Within PBEsol+U, Ba3Ti2SnO9 in Cmmm (at 5 GPa) (remark: doubtful) is found to have an electron band mass of 1.37 m_e.

Within mBJ, Ga2AlP3 in I-4m2, tetragonal (under biaxial strain of +1% in the (001) plane) is found to have an electron band mass of 0.38 m_e.

MnBi2GeTe5 in P3m1, trigonal was studied in GGA-PBEsol (remark: doubtful), where its electron band mass equals 0.21 m_e.

Within GGA-PBEsol, Hf2N2O in C2/c, monoclinic (under biaxial strain of -1% in the (001) plane) is found to have an electron band mass of 0.68 m_e.

ScInO3 in R32, rhombohedral was studied in DFT-LDA, where its electron band mass equals 0.34 m_e.

Within GGA-PBEsol, Sn2RbP3O12 in R-3, rhombohedral (uniaxial [0001] strain of +1.6%, laterally clamped) is found to have an electron band mass of 0.51 m_e.

TaAlPb2O6 in P4/mmm, tetragonal was studied in r²SCAN (remark: doubtful), where its electron band mass equals 0.44 m_e.

Within GGA-PBE, 8H-ZnS in P63mc is found to have an electron band mass of 0.17 m_e. In experiments on ZnS (hexagonal (C6v)), the electron mass is 0.28 m_e (single crystal).

Within GLLB-SC, Ba2CaWO6 in I4/m (remark: doubtful) is found to have an electron band mass of 1.22 m_e.

Within GGA-PBE, rutile GeO2 (under biaxial strain of -1% in the (001) plane) is found to have an electron band mass of 0.24 m_e.

Within PBE+D3(BJ), Se in P3121, trigonal (under biaxial strain of -1.5% in the (0001) plane) is found to have an electron band mass of 0.08 m_e.

ordered W0.75Mo0.25O3 in P4, tetragonal was studied in GGA-PBE (remark: doubtful), where its electron band mass equals 0.23 m_e.

CaCO3 in Pnma, orthorhombic was studied in PBE+D3, where its electron band mass equals 1.32 m_e.

HgBe3O4 in Amm2, orthorhombic was studied in GGA-PBE, where its electron band mass equals 0.40 m_e.

Within r²SCAN, Sr2CsAsCl2 in P-6m2, hexagonal is found to have an electron band mass of 0.37 m_e.

Within GGA-PBE, GeSi2N4 in P21/m, monoclinic is found to have an electron band mass of 0.42 m_e.

BaHF in F-43m, cubic was studied in LAK, where its electron band mass equals 1.45 m_e.

Ga4Cl7 in R-3m, rhombohedral (under 4 GPa pressure) was studied in r²SCAN, where its electron band mass equals 0.58 m_e.

Within r2SCAN+D3(BJ), HgBr in I4/mmm, tetragonal (uniaxially strained by +1.6% along [100]) is found to have an electron band mass of 0.35 m_e.

FeOCl in P2/c, monoclinic was studied in SCAN, where its electron band mass equals 3.37 m_e.

Within DFT-LDA, defect chalcopyrite Ga2CdTe4 is found to have an electron band mass of 0.30 m_e.

Within r2SCAN+rVV10, Zr2PbSrO6 in P4/mmm, tetragonal (cell parameters taken from SrCaZr2O6) is found to have an electron band mass of 0.82 m_e.

NiLiO6Cl in P312, trigonal (under biaxial strain of -1% in the (11-20) plane) was studied in GGA-PBE, where its electron band mass equals 2.63 m_e.

Ta2LiRbO6 in R32, rhombohedral was studied in GGA-PBEsol, where its electron band mass equals 0.46 m_e.

smithsonite (ZnCO3) was studied in optB88-vdW, where its electron band mass equals 0.69 m_e.

Within rSCAN, wurtzite MgTe in P63mc, hexagonal (under biaxial strain of -0.75% in the (0001) plane) is found to have an electron band mass of 0.19 m_e.

TiHf2SiO8 in I-4m2, tetragonal was studied in revPBE, where its electron band mass equals 1.64 m_e.

Ca3AsPO8 in R3m, rhombohedral (uniaxially strained by +1% along [11-20]) was studied in GGA-PBEsol, where its electron band mass equals 0.51 m_e.

Within PBE+D3, Ca2OF2 in Cmmm, orthorhombic is found to have an electron band mass of 0.60 m_e.

Within r²SCAN, GeSi2O6 in C222, orthorhombic (+3.6% (100) biaxial strain, out-of-plane dimension fixed) is found to have an electron band mass of 0.52 m_e.

ordered W0.5Mo0.5O2 in P-6m2, hexagonal was studied in MS2, where its electron band mass equals 0.62 m_e.

ordered Ga0.5Al0.5N in P3m1, trigonal (uniaxially strained by +2% along [1-100]) was studied in AM05, where its electron band mass equals 0.23 m_e.